Within PBEsol+D3, Bi2Sb4Te9 (C2/m) (remark: doubtful: the gap is so narrow that the bands may be crossed or inverted) is found to have a computed band gap of 0.05 eV.
Within PET-OMAD-S (machine-learned potential), a (11-20)-oriented Cd2SeTe surface (P3m1) (6.8 Å film) is found to have a surface energy of 0.26 J/m².
A Bi-on-S substitution (Bi_{S}) (site 4 of 5) in 15R-ZnS (R3m) (1 in 20) was studied in r2SCAN+rVV10 (remark: doubtful: the moment doesn't fit the electron count, so bands are partly filled on this k-mesh), where its net spin moment of the cell equals 0.778 μB and its largest spin moment on one atom equals 0.137 μB.
a (100)-oriented MnP-type ZrTe surface (7.4 Å film) was studied in optB88-vdW (remark: doubtful: it includes the strain energy of another functional's geometry), where its surface energy equals 1.18 J/m².
a (101)-oriented Ta2Be surface (I4/mcm) (3.8 Å film) was studied in PBEsol, where its work function equals 4.20 eV.
a (100)-oriented NiSb2 surface (Pnnm) (13.1 Å film) was studied in PBE, where its density of states within about 0.2 eV of the Fermi level equals 0.412 states/eV per atom.
Within PET-MAD-S 1.6 (machine-learned potential), SnCN2H5Br3 (Amm2) (remark: doubtful: it relaxed to a cell whose proportions differ from the given one's by over 8%) is found to have a volume of 18.2 Å³ per atom.
A neutral Mg-on-Zn antisite (Mg_{Zn}) (site 1 of 2) in Zn2CdMg3O6 (P3m1) (36-atom cell, from the pure elements) was studied in PBE, where its formation energy equals -2.43 eV.
Within PW91, a (110)-oriented RuTiO4 surface (I41md) (9.3 Å film) is found to have a work function of 6.51 eV.
The (010) surface of Au3Ag (C2/m) (7.2 Å film) was studied in PBEsol, where its density of states within about 0.2 eV of the Fermi level equals 0.300 states/eV per atom.
Within SevenNet-0 (machine-learned potential), ZrTiSi2 (Pmn21) is found to have a lowest optical phonon at the zone centre (negative if imaginary) of 119.8 cm⁻¹.
Within PET-OMat-S (machine-learned potential), the (001) surface of rock-salt ZrN (Fm-3m) (11.4 Å film) is found to have a surface energy of 1.21 J/m².